Q: What does AM05 give for substitutional P on the Ge site (site 2 of 2) in SnSi4C3Ge2 (Cm, monoclinic) (1 in 6) (remark: doubtful: it includes the strain energy of another functional's geometry)?
A: The substitutional energy is -0.80 eV.

Task: estimate the DFT (PBEsol) result for substitutional P on the S site in potassium platinum sulfide KPt2S3 (R-3m, rhombohedral) (1 in 12).
Answer: substitutional energy 0.97 eV

Q: What does r2SCAN+D3(BJ) give for As substituting for Se (site 4 of 4) in Mo4S3Se4Te (Pm) (1 in 8)?
A: The substitutional energy is 1.47 eV.

Q: What does DFT (PBEsol) give for substitutional Se on the S site (next to 3 Sn) in zirconium tin sulfide ZrSn3S8 (R-3m, rhombohedral) (1 in 16)?
A: The substitutional energy is 0.16 eV.

Q: What does PET-OMat-S (machine-learned potential) give for substitutional Lu on the Ba site in ordered Ba0.5Ca0.5F2 (R-3m, rhombohedral) (1 in 4)?
A: The substitutional energy is 0.87 eV.

Q: What does PBE+D3(BJ) give for Si substituting for Sb (3-fold site) in Sb2SSeTe (R3m) (1 in 14)?
A: The substitutional energy is 0.27 eV.

Q: What does DFT (PBEsol) give for substitutional Bi on the Te site in PtSeTe (P3m1, trigonal) (1 in 9)?
A: The substitutional energy is 0.03 eV.

Q: What does DFT (PBE) give for substitutional Zn on the Li site in LiPt2Sn intermetallic (P63/mmc, hexagonal) (1 in 8)?
A: The substitutional energy is 0.52 eV.

Task: estimate the DFT (PBE) result for In substituting for Ag in LiAg2 (P-3m1) (1 in 18) (remark: doubtful).
Answer: substitutional energy -0.35 eV

Q: What does DFT (PBEsol) give for substitutional O on the N site (site 3 of 4) in GeSi2N4 (P21/m, monoclinic) (1 in 16)?
A: The substitutional energy is 0.02 eV.

Q: What does DFT (PBE) give for substitutional Lu on the Sc site in C15 ScIr2 (Fd-3m, cubic) (1 in 8)?
A: The substitutional energy is -0.26 eV.

Task: estimate the DFT (PBEsol) result for substitutional Ga on the Ge site in ordered SrNiSi0.5Ge0.5 (Pmm2, orthorhombic) (1 in 4).
Answer: substitutional energy 0.47 eV